First-principles data

Crystal & Space group & Theory & Result & measured \\
\hline
In₆Mn₆Y & #44 & r2SCAN meta-GGA & field gradient Vzz (Y) 1.63 ×10²¹ V/m²; field gradient's asymmetry (Y) 0.22 & - \\
K$_{2}$AlF$_{5}$·H$_{2}$O & Cmcm & r2SCAN meta-GGA & electron density of states mass 0.55 m_e; effective density of conduction states at 300 K 1e+19 per cm³; distance to the next conduction band 2.43 eV; hole mass 21 m_e; hole density of states mass 12 m_e; effective density of valence states at 300 K 1e+21 per cm³ & - \\
La$_{6}$Ge$_{2}$PSe$_{3}$ & C2/m & r2SCAN+rVV10 & bulk modulus 68 GPa & - \\
C20H20Br4O8 & P-1 & r2SCAN+rVV10 & mean electron effective mass 3.80 m_e & - \\
HfTiSi & P$\bar{6}$2m & r2SCAN meta-GGA & states at the Fermi level per eV per atom of its element (Hf 5d) 0.47; states at the Fermi level per eV per atom of its element (Ti 3d) 0.66; states at the Fermi level per eV per atom of its element (Si 3p) 0.075 & - \\
Ti$_{3}$PdC & C2/m & r2SCAN meta-GGA & magnetisation 0.021 T; spin polarisation at Fermi level -3 % & - \\
FeCo$_{2}$RhN & P4/mmm & r2SCAN meta-GGA & field gradient Vzz (Fe) -3.55 ×10²¹ V/m²; field gradient's asymmetry (Fe) 0.00; field gradient Vzz (Co) -1.37 ×10²¹ V/m²; field gradient's asymmetry (Co) 0.47; quadrupole coupling size (Co) 13.9 MHz; highest NQR line (Co) 2.91 MHz & - \\
BiTiGeO$_{6}$ & P$\bar{3}$1c & r2SCAN meta-GGA & colour CIELAB (L*) 53; colour CIELAB (a*) 0.00; colour CIELAB (b*) -6; colour CIELAB (C*) 6 & - \\
In3GaN4 & Cm & r2SCAN + SOC & valence spin splitting 0.00 meV; valence spin splitting coefficient α 0.06 eV Å; conduction spin splitting 0.00 meV; conduction spin splitting coefficient α 0.08 eV Å & - \\
Ba$_{2}$YMnS$_{5}$ & Cmc2$_{1}$ & r2SCAN+rVV10 shifted to the HSE06 gap & refractive index at 589 nm (along a) 1.92; refractive index at 589 nm (along b) 2.31; refractive index at 589 nm (along c) 1.94 & - \\
AgInCr4Te8 & F-43m & r2SCAN+rVV10 & formation energy -0.42 eV/atom & - \\
Sr$_{2}$Pd$_{3}$Bi$_{2}$ & C2/m & r2SCAN+rVV10 & states at Fermi level with spin-orbit coupling 0.46 per eV per atom & - \\
CuInSnSe$_{4}$ & Imma & r2SCAN+rVV10 & field gradient Vzz (Cu) -0.82 ×10²¹ V/m²; field gradient's asymmetry (Cu) 0.88; quadrupole coupling size (Cu) 4.35 MHz; highest NQR line (Cu) 2.44 MHz; field gradient Vzz (In) 2.20 ×10²¹ V/m²; field gradient's asymmetry (In) 0.01 & - \\
ZnRhF$_{5}$ & C2/c & r2SCAN meta-GGA & distance to the next valence band 0.11 eV & - \\
orthorhombic Fe$_{3}$B & - & r2SCAN meta-GGA & elastic constant (C11) 326 GPa; elastic constant (C12) 153 GPa; elastic constant (C13) 145 GPa; elastic constant (C22) 343 GPa; elastic constant (C23) 151 GPa; elastic constant (C33) 356 GPa & - \\
Sn$_{2}$Se$_{3}$ & P$\bar{3}$m1 & r2SCAN+rVV10 & interband ε2 (0.5 eV) 41; interband ε2 (0.75 eV) 24; interband ε2 (1 eV) 9.1; interband ε2 (1.25 eV) 6.0; interband ε2 (1.5 eV) 3.9; interband ε2 (2 eV) 3.9 & - \\
ScZn$_{11}$Si & C2/m & r2SCAN meta-GGA & nearest neighbours (Zn–Zn) 2.52 Å; nearest neighbours (Zn–Si) 2.54 Å; nearest neighbours (Sc–Zn) 3.05 Å & - \\
Sn2P2O7 & P-1 & r2SCAN+rVV10 & energy above hull 9 meV/atom; cohesive energy 5.18 eV/atom; density 4.05 g/cm³; formation energy with spin-orbit coupling -2.084 eV/atom & Sn2P2O7 (amorphous): density = 4.009 g/cm³ (289.6 K, amorphous powder) \\
CaPt$_{2}$Sb$_{2}$ & P2$_{1}$/m & r2SCAN meta-GGA & formation energy -0.78 eV/atom & - \\
AgTeO3 & P21/c & r2SCAN meta-GGA & electrons per atom (filled shells, Ag 4d) 9.9; band centre from the valence band top (filled shells, Ag 4d) -1.51 eV; electrons per atom (filled shells, Te 5s) 1.1; band centre from the valence band top (filled shells, Te 5s) -9.38 eV; electrons per atom (filled shells, Te 5p) 1.6; band centre from the valence band top (filled shells, Te 5p) -5.50 eV & - \\
Ca$_{3}$Al$_{2}$Ge$_{2}$ & C2/m & r2SCAN meta-GGA & permittivity at 633 nm (ε1) 2.9; permittivity at 633 nm (ε2) 15 & - \\
C$_{7}$H$_{7}$NS$_{4}$W & P$\bar{1}$ & r2SCAN+rVV10 shifted to the HSE06 gap & theoretical onset above band gap 0.09 eV; onset of direct absorption at 10 per μm 3.12 eV; direct absorption at 589 nm 0.00 per μm; efficiency of an ideal solar cell 0.5 μm thick by direct absorption 14.1 % & - \\
KAsO$_{3}$ & P2$_{1}$2$_{1}$2$_{1}$ & r2SCAN meta-GGA & formation energy -1.66 eV/atom & - \\
ordered Cs$_{0.75}$Na$_{0.25}$O$_{2}$ & I$\bar{4}$2m & r2SCAN meta-GGA & electron mass (in the ab plane) 16 m_e; electron mass (along c) 14 m_e & - \\